Calculated properties

| Compound | Case | Functional | Remark | Result |
|---|---|---|---|---|
| SiHCl3(ads) → SiCl3(ads) + H(ads) on MoSi2(112) (tetragonal, Si termination, I precoverage 5.6 nm⁻²) | 1.24 nm² cell | RPBE//rev-vdW-DF2 | the barrier may be too high, as the path starts above the reactants' lowest state; the surface itself rearranges; the layer rearranges into a higher form than its reference, and a lower one may exist; the search may have missed a lower arrangement of the layer | saddle-point energy with respect to the gaseous reactant 3.71 eV; transition-state energy relative to that on the clean surface, both referenced to the gas phase 2.81 eV |
| reaction TiCpCl3* → TiCpCl2* + Cl* on Al-terminated γ-TiAl(110) precovered with 6.6 H per nm² | 1.37 nm² cell | RPBE//rev-vdW-DF2 | counts from the reactant's rearranged layer; the top may be too high, as its layer is in a higher form than the reactant's | saddle-point energy with respect to the gaseous reactant -0.52 eV |
| Cu(hfac)(cod)* → Cu(cyclo[CH2CH2CHCHCH2CHCHCH])(hfac)* + H* on Al-terminated θ-CuAl2(001) at 3.8 CH3 per nm² precoverage | 1.83 nm² cell, cod: 1,5-cyclooctadiene, hfac: hexafluoroacetylacetonate | rev-vdW-DF2 | this method missed its lab check on clean surfaces' barriers; the surface itself rearranges; the search may have missed a lower arrangement of the layer | saddle-point energy with respect to the gaseous reactant -1.54 eV |
| the reaction Co(CO)3(NO)* → Co(CO)3* + NO* on Co/Si-terminated CoSi(100) precovered with 4.3 I per nm² | 1.17 nm² cell | optB88-vdW//rev-vdW-DF2 | the same calculation in rev-vdW-DF2 missed its lab check on clean surfaces' barriers; any barrier to entering the layer is left out | saddle-point energy with respect to the gaseous reactant -1.26 eV |